First-principles data

Formula; Symmetry; System; Method; Remark; Result
amorphous CaMgSi2O6; -; one He atom; PBE0-D3(BJ) on r2SCAN+rVV10 geometries; "not checked against measurements; a learned potential made the glass; in some cells what the saddle joins is unconfirmed, or the barrier is only a lower bound for its path"; "median Ea for permeation (highest transition state on the easiest route through the glass vs. the free gas, n = 5 cells) 0.86 eV; activation energy for diffusion, from the most stable site to the top of the easiest path through the glass (median of 5 cells) 0.82 eV"
a 2-atom Co cluster on bare α-MoO3(010); -; lowest form found, unreacted with the surface; rev-vdW-DF2; "the same calculation in r2SCAN+rVV10 missed its lab check; an atom lies within the surface; may include a change of the surface itself; includes the cost of raising sunken adatoms to the surface; a cluster changed between flat and heaped in this method; the flat form isn't level"; "energy gain per atom on clustering of isolated adatoms (positive if clustering is favourable) -0.46 eV; energy required to detach a single atom from the cluster onto the bare surface as an isolated adatom -0.93 eV"
slab model of the tetragonal Hf₀.₅Zr₀.₅O₂ (100) surface (P42/nmc, free-standing, 8 cation layers); -; Miller indices referred to a 3.6 × 3.6 × 5.2 Å cell, alternating Hf and Zr planes, 1 HCl adsorbed per 37 Å² cell on each surface; one-shot HSE06 on r2SCAN+rVV10 orbitals and geometries; not checked against measurements; "surface formation energy (mean of both faces, relative to the crystal and free HCl at 0 K) 0.4 J/m^2; relative energy ΔE taking the bulk m-phase (P21/c) and isolated HCl at 0 K as zero 249.8 meV per cation; ΔE_bulk of the parent phase relative to the m-phase (P21/c) 125.5 meV per cation"
tetragonal CuAl₂ (copper dialuminide); I4/mcm; vacancy-mediated migration of calcium, replacing aluminum, with an aluminum-site vacancy as its partner; PBEsol on r2SCAN geometries; "the same calculation in r2SCAN missed its lab check; an upper bound"; activation energy of diffusion at a fixed vacancy concentration 0.48 eV
cubic Ni₃Si (trinickel silicide); Pm3̄m; iodine interstitial migration, stable configuration: substitutional I on the Si sublattice plus the ejected Si atom; r2SCAN + harmonic transition-state theory; "not checked against measurements; the lowest interstitial has a host atom off its site, which may take a high barrier to reach; the whole cell distorts with the interstitial, so it may depend much on the cell's size; the small cell strains the interstitial, raising its energy; the small cell strains the saddle, raising its energy; one saddle of the network is mostly a move of host atoms, with an assumed prefactor; a lower path may have been missed; most of the impurity would be trapped at vacancies, so a measured diffusivity would be lower; reaching this path from the most stable site may cost more"; "base-10 logarithm of the diffusivity D (m²/s) at 100 °C -36.1; base-10 logarithm of the diffusivity D (m²/s) at 400 °C -23.6; base-10 logarithm of the diffusivity D (m²/s) at 800 °C -17.8; activation energy for diffusion from the Arrhenius slope at 400 °C 2.07 eV; log₁₀ of the diffusivity prefactor in m²/s at 400 °C -8.1"
amorphous mixed oxide of indium, gallium and zinc in the atomic proportions 3:2:1; -; "O atom (bonded to 1 In, 1 Ga and 2 Zn; to 1 In, 1 Ga and 1 Zn without the defect; 3.03 Å from the defect) at interstitial H (charge +1; as a hydroxyl; nearest metals Zn at 2.3 Å, Ga at 2.4 Å, In at 2.6 Å, Ga at 3.0 Å and In at 3.0 Å)"; HSE06 on r2SCAN geometries; "such values missed their lab check; a learned potential made the glass; the sign means little, as η is near 1"; C_Q(¹⁷O) -2.71 MHz
a-HfO₂ on a-SiO₂; -; "Si atom (bonded to 4 O at 1.59 to 1.67 Å; 2.2 Å from the defect's centre; 1.0 Å into the amorphous SiO2 from the interface) at interstitial H (charge +1; 0.1 Å into the amorphous SiO2 from the interface) in a stack"; r2SCAN ΔSCF on HSE06 geometries; "atoms' shifts narrowly missed their lab check; one small model of the interface; the frozen core made Si's shifts 12% too large in test molecules"; Si 2p binding energy shift relative to the average inside the defect-free amorphous SiO₂ 0.61 eV
amorphous indium zinc oxide with an atomic In:Zn ratio of 5:1; -; "H atom (of a hydroxyl; nearest O at 0.981 and 1.88 Å; its O has In at 2.16 Å (which has 6 O), In at 2.25 Å (5 O)) at interstitial H (charge +1; as a hydroxyl; nearest metals In at 2.6 Å, In at 2.6 Å, In at 2.6 Å, In at 2.8 Å and In at 3.4 Å)"; HSE06 on r2SCAN geometries; "such values missed their lab check, which had only other elements; a learned potential made the glass"; "²H quadrupole coupling constant C_Q 0.249 MHz; electric field gradient asymmetry parameter 0.07"
parallel bilayer of MoGe2N4 in AbBcBbA AbBcBbA stacking; -; stacking written from the bottom layer up, anion sites capitalized; r2SCAN+rVV10; not checked against measurements; "relative energy with respect to AbBcBbA BcCaCcB stacking 83.04 meV per unit cell; spacing of the atomic planes bounding the van der Waals gap 3.431 Å"
β-Si₃N₄(0001) terminated with 6.0 NH₂ and 6.0 NH groups per nm²; -; reaction N-H* + Mn(EtCp)2 → N-Mn(EtCp)* + EtCpH (first ligand exchange), surface cell area 1.50 nm²; rev-vdW-DF2//r2SCAN+rVV10; not checked against measurements; energy required to desorb the gaseous product 0.21 eV
hydroxylated rutile SnO₂(110) with 4.7 terminal OH and 4.7 bridging OH per nm²; -; reaction O-H* + Sn(NEtMe)4 → O-Sn(NEtMe)3* + HNEtMe (first ligand exchange), surface cell area 1.29 nm²; rev-vdW-DF2//r2SCAN+rVV10; "not checked against measurements; sensitive to the slab's thickness"; best-site reaction energy including product desorption, from separated reactants to separated products (best of the sites found) -1.05 eV
short-circuited metal-ferroelectric-metal capacitor with (001)-oriented Pca21 Hf₀.₅Zr₀.₅O₂ and RuAl(110) electrodes; -; 8 cation planes thick, ordered alloy, CsCl-type RuAl strained to fit the film, abrupt single-domain model, polarization counted from cubic fluorite, with 1/2 F added for each outermost cation at its top interface, polarized away from the top interface, at the interface that the polarization points away from; r2SCAN+rVV10; not checked against measurements; "area-normalised count of contacts from film hafnium to electrode aluminum 3.8 per nm²; shortest contact distance between film Hf and electrode Al atoms 3.13 Å; average Hf–Al contact length (Hf in the film, Al in the electrode) 3.39 Å; area-normalised count of contacts from film zirconium to electrode aluminum 3.8 per nm²; shortest contact distance between film Zr and electrode Al atoms 3.17 Å; average Zr–Al contact length (Zr in the film, Al in the electrode) 3.40 Å"
Si; Fd-3m; interstitial Be at the 90° Shockley partial, Burgers vector 1/6⟨112⟩, line along ⟨110⟩, glide plane (111), core structure: glide set, with the double-period reconstruction, one defect per 15.4 Å of line; DFT-r2SCAN; this method missed its lab check; "dislocation binding energy for a Fermi level 0.07 eV above the valence band maximum, positive if attractive 0.54 eV; dislocation binding energy for a Fermi level 0.59 eV above the valence band maximum, positive if attractive 0.78 eV"
cubic Co (cobalt metal); Fm3̄m; substitutional rhenium impurity; RPBE; -; "on-site magnetic moment of the solute -0.1 Bohr magnetons; ΔM_tot (defective minus pristine cell) -2.8 Bohr magnetons"
wz-ZnO with In and compensating vacancies on 8.33% and 4.17% of the cation lattice sites, respectively; -; cell and ions relaxed to zero stress, single Zn₄₂In₄O₄₈ SQS cell; DFT-PBEsol; "not checked against measurements; the gap is narrow, which makes responses unsure"; "static dielectric constant in the c-plane, strain-clamped 10.30; low-frequency dielectric constant for E ∥ c, clamped cell 14.27"
clean Si₀.₇₅Ge₀.₂₅(001) (2 × 1); -; band of the bend of SiH bonded to three Si (2 modes per cell) at the reacting site after the step PH3(g) → PH2* + H* (at the two atoms of one dimer (bare Si and bare Si)), 2.4 nm² supercell; r2SCAN+rVV10; the product may have lower forms; "lowest harmonic normal-mode frequency within the band 611 1/cm; maximum harmonic wavenumber among the band's modes 626 1/cm"